crystal  system  method  remark  result
Fe_4 cluster on 1L-MoS2  lowest flat-lying form  r2SCAN+rVV10  the flat form isn't level  shortest Fe-Fe distance within the cluster 2.30 Å; shortest distance to a surface S atom 2.22 Å; net Bader charge on the cluster 1.29 e; net Hirshfeld spin moment on the cluster 12.2 μB; adhesion energy against the free cluster frozen in this shape (positive if bound) 3.43 eV
Fe_5 cluster on graphene  lowest flat-lying form  r2SCAN+rVV10  -  shortest Fe-Fe distance within the cluster 2.30 Å; shortest distance to a surface C atom 2.13 Å; net Bader charge on the cluster 1.30 e; net Hirshfeld spin moment on the cluster 16.9 μB; adhesion energy against the free cluster frozen in this shape (positive if bound) 1.54 eV
Fe_6 cluster on the clean Ti-terminated TiN(111) surface  lowest flat-lying form  PBEsol  the slab's magnetism may be an artefact; its magnetic state differs between methods  shortest Fe-Fe distance within the cluster 2.35 Å; shortest distance to a surface Ti atom 2.36 Å; net Bader charge on the cluster -3.08 e; net Hirshfeld spin moment on the cluster 12.9 μB; adhesion energy against the free cluster frozen in this shape (positive if bound) 16.03 eV
a 5-atom Fe cluster on W(110)  lowest heaped or upright form  r2SCAN+rVV10  -  shortest Fe-Fe distance within the cluster 2.31 Å; shortest distance to a surface W atom 2.44 Å; net Bader charge on the cluster 0.00 e; net Hirshfeld spin moment on the cluster 14.3 μB; adhesion energy against the free cluster frozen in this shape (positive if bound) 12.13 eV